{"compound": "α-quartz SiO2", "space_group": "P3221", "system": "Se on O's site, charge -1, spin 1/2, about C1 symmetry, nucleus: O with 2 Si at 1.61 to 1.62 Å, 4.97 Å from the atom with the most spin", "method": "r²SCAN on HSE06 geometries", "remark": "this charge is never the stable one; in a test radical the isotropic part was over 25% off the all-electron value", "isotropic hyperfine interaction with the oxygen-17 nucleus [MHz]": -15.0, "anisotropic part b of the ¹⁷O hyperfine interaction (A∥ = a_iso + 2b) [MHz]": -1.28}